Calculated properties

r2SCAN+D3(BJ)-ATM+SOC gives an isolated sheet of CaMgSbI in R-3m (2 layers) an IP of 5.23 eV. HISS+SOC gives a RbNa4I5(110) slab in C2/m (8.8 Å film) an IP of 6.57 eV.